Computed values

| compound | space group | theory | magnetic moment [μB/atom] |
|---|---|---|---|
| V5MoMn4 | P4/mmm | DFT-r2SCAN | 0.00 |